Simulation summary

Zr7Pd16TlGa8 (space group Fm-3m) / DFT-PBEsol / calculated energy gap: 0.0 eV
fergusonite YNbO4 (space group C2/c), Ta on Nb's site / the study of a defect in HSE06 (with r2SCAN's lattice and size correction) / donor ionisation energy EC − ED calculated with HSE06: 4.72 eV / min(ET − EV, EC − ET) for the deepest defect level in HSE06: 0.60 eV
Ti2Pd3 (space group Cmcm) / DFT (r2SCAN) / E_f: -0.6 eV per atom
SmCdGa (space group P-62m) / DFT (r2SCAN) (remark: 4f moments left out) / magnetization M: 0.0 μB/atom
ScInF6 (space group R-3) / an optimally tuned hybrid (PBE-based, with a spin-orbit correction) / calculated smallest vertical gap minus fundamental gap at the optimally tuned hybrid level: 0.00 eV
Mn13Ge2 (space group C2/m) / DFT (r2SCAN) / elastic shear modulus: 54 GPa / tensile modulus: 133 GPa
FeCo5 (space group P4/mmm) / DFT (r2SCAN) / magnetization M: 2.1 μB/atom
Ca2HgZnTe4 (space group I-42m) / DFT (r2SCAN) / E_f: -0.9 eV per atom
hexagonal delafossite AgFeO2, (10-10) facet / r2SCAN+U / energy of adsorption of H2O at a metal or metalloid ion site: -0.68 eV / energy of adsorption of NH3 at a metal or metalloid ion site: -0.81 eV / E_ads(H2O) − E_ads(NH3) on a metal or metalloid ion: 0.13 eV
La2W19O57 (space group P-1), neutral Vac_{O} defect / r2SCAN+U / vacancy-induced change in total magnetic moment: 0.16 Bohr magnetons
Cs2TiO3 (space group Cmcm) / hybrid DFT (HSE06) / magnetization M: 0.0 μB/atom
Ga15AlTe8Se32 (space group I-4) / HSEsol / E_f: -0.5 eV per atom